Simulation summary

PET-OMat-S (machine-learned potential) predicts that ordered Zn0.5Cd0.5S0.25Se0.5Te0.25 (Amm2, orthorhombic) has a lowest zone-centre optic mode frequency (negative when imaginary) of 37.29 cm⁻¹. SevenNet-l3i5 (machine-learned potential) predicts that LuAlSi2 (P-3m1, trigonal) has a lowest zone-centre optic mode frequency (negative when imaginary) of 60.77 cm⁻¹. EAM (force field) predicts that Ti2AgAl3 (Cmmm, orthorhombic) (+0.75% biaxial strain in the (010) plane) (remark: doubtful: it relaxed to a cell whose proportions differ from the given one's by over 8%) has a lowest zone-centre optic mode frequency (negative when imaginary) of 99.29 cm⁻¹. r²SCAN predicts that Be3Hg2ZnS6 (P3m1, trigonal) has a lowest zone-centre optic mode frequency (negative when imaginary) of 11.26 cm⁻¹. BEEF-vdW predicts that Ca2AgAs (Fm-3m) has a lowest zone-centre optic mode frequency (negative when imaginary) of 73.19 cm⁻¹. GGA-PBEsol predicts that ordered TiTa0.5Nb0.5Cu4 (C2/m, monoclinic) (-2% biaxial strain in the (010) plane) has a lowest zone-centre optic mode frequency (negative when imaginary) of 86.09 cm⁻¹. r²SCAN gives ScZrRuFe (F-43m) (-2.25% biaxial strain in the (001) plane) a lowest zone-centre optic mode frequency (negative when imaginary) of 190.8 cm⁻¹. HSE predicts that Cs2ZnF5 (P4/mmm, tetragonal) has a lowest zone-centre optic mode frequency (negative when imaginary) of 52.24 cm⁻¹. HISS predicts that InPb (P4/mmm) (on the lattice of InSn) has a lowest zone-centre optic mode frequency (negative when imaginary) of 28.11 cm⁻¹. r²SCAN gives YScIn2N4 (P4/mmm) (+1.2% biaxial strain in the (001) plane) (remark: doubtful) a lowest zone-centre optic mode frequency (negative when imaginary) of -116.5 cm⁻¹. PET-OMat-S (machine-learned potential) predicts that Rb2AgIrCl6 (P-3m1, trigonal) has a lowest zone-centre optic mode frequency (negative when imaginary) of 30.22 cm⁻¹. HSE gives Y3Pt2Zn (P4/mmm, tetragonal) (on the lattice of Y3Co2Zn) a lowest zone-centre optic mode frequency (negative when imaginary) of 60.03 cm⁻¹.